Calculations on the reaction O-H* + InMe3 → O-InMe2* + CH4 (first ligand exchange) on GaN(0001), with OH on three in four of the top Ga atoms and H2O on the rest (1.05 nm² cell) with rev-vdW-DF2//r2SCAN+rVV10 (remark: not checked against measurements; the polar slab has an unscreened field) yield a reaction energy from separated reactants to separated products, best site found of -1.97 eV.